crystal & symmetry & system & theory & electron affinity [eV] & expt. \\
\hline
BaSrCuO$_{2}$Br(11$\bar{2}$0) surface & No. 160 & d$_{slab}$ = 8.2 Å & HSE & 1.29 & - \\
β-Si$_{3}$N$_{4}$(0001) surface & - & d$_{slab}$ = 4.4 Å & GGA-PBEsol & 4.62 & Si3N4 (amorphous): electron affinity = 2.1 eV \\
ordered Si$_{0.5}$Ge$_{0.5}$(010) surface & No. 38 & H-passivated thin film, t = 9.9 Å & GGA-PBE & 3.47 & - \\
B1 KCl(001) surface & - & d$_{slab}$ = 12.4 Å & GGA-PBEsol & 1.22 & KCl (Fm-3m): electron affinity = 0.4 eV \\